a free-standing (111) film of 5 cation layers cut from monoclinic (P21/c) Hf0.5Zr0.5O2 (Hf and Zr in alternate planes, with 4 × (O replaced by 2 F) on each face per 49 Å² cell) was studied in r2SCAN+rVV10 (remark: not checked against measurements; the k-mesh can miss a band edge), where its electron affinity (EA) based on the bulk conduction band edge, averaged over the top and bottom surfaces equals 5.58 eV.

Within one-shot HSE06 on r2SCAN+rVV10 orbitals and geometries, a free-standing (100) film of 6 cation layers cut from rutile (P42/mnm) TiO2 (2×2 cell, with 1 × (O replaced by 2 Cl) on each face per 54 Å² cell) (remark: not checked against measurements; one-shot gaps come out too wide in this compound; the k-mesh can miss a band edge) is found to have an EA (average of both surfaces) of 4.83 eV and a calculated band-gap energy (counting any surface states) of 4.00 eV.

a free-standing (111) film of 5 cation layers cut from cubic (fluorite, Fm-3m) CeO2 (with 3 HF taken up on each face per 51 Å² cell) was studied in one-shot HSE06 on r2SCAN+rVV10 orbitals and geometries (remark: not checked against measurements; sensitive to the arrangement of H; one-shot gaps come out too wide in this compound; the k-mesh can miss a band edge), where its electron affinity (EA) based on the bulk conduction band edge, averaged over the top and bottom surfaces equals 4.05 eV.

Within r2SCAN+rVV10, a freestanding (010)-oriented HfO2 thin film 6 cation layers thick, cut from the ferroelectric orthorhombic Pca2_1 phase (P ∥ c, 2 NH3(ads) per face, 26 Å² cell) (remark: not checked against measurements; sensitive to the arrangement of H; the k-mesh can miss a band edge) is found to have an electron affinity (EA) based on the bulk conduction band edge, averaged over the top and bottom surfaces of -0.49 eV.